DFT results

compound; space group; system; functional; remark; result
orthorhombic Rb2SiAs2; Ibam, no. 72; (010) face, Rb-terminated, with As beneath; r²SCAN+rVV10; -; isotropic part of the surface stress tensor (positive for tension) 0.2 N/m
monoclinic MgAu2F8; P2_1/c, no. 14; (001) face, F-terminated, with F and Au beneath, from the bulk band edges; HSE06; -; E_vac − E_VBM 11.15 eV
Sc5SbSe5; C2/m; (010) surface, ending in Sc5SbSe5 over Sc5SbSe5; r2SCAN; -; surface energy γ 0.41 J/m2
Na3La9O3(BO3)8; P-62m; (10-12) surface, ending in O (out of O2B) over half a plane of O, LaO, OB (out of O2B) and NaLaO4B2; r2SCAN; -; "energy of occupied surface states above the valence band maximum 0.27 eV; energy separation of unfilled surface states below the conduction-band bottom 0.51 eV; isotropic part of the surface stress tensor (positive for tension) 0.3 N/m"
monoclinic ScPd2Zn2; C2/m, no. 12; (100) face, terminated by a half-occupied layer of Sc, with Pd beneath; r2SCAN; -; work function 3.27 eV
monoclinic RbTaO3; C2/m; F on O's site, site 4i at 0.33 0 0.91, in the growth that favours it most; r²SCAN with HSE06 band edges; further charges may be stable; "energy of formation for net charge +1 with the electron chemical potential at the VBM -3.51 eV; energy of formation for net charge 0 with the electron chemical potential at the VBM 0.86 eV"
cubic GaSb; -; V_Sb-Si_Sb; HSE06; "Si_Sb–v_Sb(-2) can rearrange into a lower defect; the host may rearrange around Si_Sb–v_Sb(-2); Si_Sb–v_Sb can rearrange into a lower defect; v_Sb(-1) can rearrange into a lower defect; v_Sb can rearrange into a lower defect"; Eb for (Si_Sb–V_Sb)²⁻ formed from Si_Sb⁻ + V_Sb⁻ (positive means attraction) -0.04 eV
triclinic In4Sn3O12; P1, no. 1; F_O, site at 0.08 0.59 0.91, multiplicity 1, Wyckoff letter a; r²SCAN with HSE06 band edges; "further charges may be stable; Its formation energy is below zero at every Fermi level, so either the crystal takes up this defect in bulk, or a competing phase that would limit it isn't listed"; "(+/0) defect level above the top of the valence band 2.74 eV; (+/0) defect level below the bottom of the conduction band 0.01 eV"
orthorhombic Ag2SnTeSe2; Cmc2_1, no. 36; V_Te; r²SCAN+rVV10 with HSE06 band edges; further charges may be stable; "number of unpaired electrons in the 0 charge state 0.00; number of unpaired electrons in the -1 charge state 1; number of unpaired electrons in the -2 charge state 0.00"
Bi3SbSe6; P21/m; Bi and Sb on each other's sites, charge: 0; r²SCAN+rVV10; -; site-exchange energy for two neighboring atoms -0.11 eV
alpha-Al2O3; R-3c; Ca on Al's site next to La on Al's site; r2SCAN; the host may rearrange around Ca_Al–La_Al(+1); "(2+/+) defect level above the top of the valence band -0.17 eV; (+/0) defect level above the top of the valence band 0.15 eV"
bixbyite In2O3; Ia-3; Si on In's site next to Ti on In's site; r2SCAN; -; "lowest energy found at a separation of 5.08 Å relative to the nearest-neighbor pair (charge state +2) 0.51 eV; lowest energy found at a separation of 5.13 Å relative to the nearest-neighbor pair (charge state +2) 0.40 eV"
pyrite-type SiN2; -; (210) face, terminated by a half-occupied layer of N, with a half-occupied layer of Si, a half-occupied layer of N, a half-occupied layer of N, a half-occupied layer of Si, a half-occupied layer of N and N beneath; r2SCAN; -; "mean surface energy γ 3.68 J/m2; energy of occupied surface states above the valence band maximum 1.80 eV; energy separation of unfilled surface states below the conduction-band bottom 2.64 eV; mean direction-averaged surface stress (tensile positive) 2.5 N/m"
zircon-type HfSiO4; -; V_Hf; HSE06; -; "spin magnetic moment in the 0 charge state 0 μB; spin magnetic moment in the -2 charge state 0 μB"
SrAlIn3; I4/mmm, no. 139; random alloy; r2SCAN; -; V/N 27.3 Å3/atom
rock-salt ZrC; Fm-3m; dilute Sn solute; r2SCAN; "it replaces Zr; with a chemical potential of -2.01 eV for the replaced atom"; solution energy E_sol (elemental solute reference) 3.92 eV